1. Cu3AuAs in P4/nmm: r2SCAN+D4 net moment 0.0 μB per atom
2. MgIrBi in F-43m: r2SCAN+rVV10 net moment 0.0 μB per atom
3. hexagonal perovskite Ba3CaRu2O9: r²SCAN net moment 0.0 μB per atom
4. Zn2Ni3O8 in #12: r2SCAN+U net moment 0.0 μB per atom
5. Sr7LaTa4Nb2V2O24 in #5: r²SCAN net moment 0.0 μB per atom
6. Li2Pt3 in #194: r²SCAN net moment 0.0 μB per atom
7. BiInO3 in Pnma: HSEsol net moment 0.0 μB per atom
8. CaMgZn4Al4Ge4 in #156: r²SCAN net moment 0.0 μB per atom
9. BaZrO(TeO3)2 in Ama2: r2SCAN+rVV10 net moment 0.0 μB per atom
10. orthorhombic cadmium metatitanate in #62: r2SCANh net moment 0.0 μB per atom
11. rubidium dimolybdate (Rb2Mo2O7) in #164: r²SCAN net moment 0.0 μB per atom
12. Bi2MnO4 in P42/mbc: r2SCAN+U net moment 0.0 μB per atom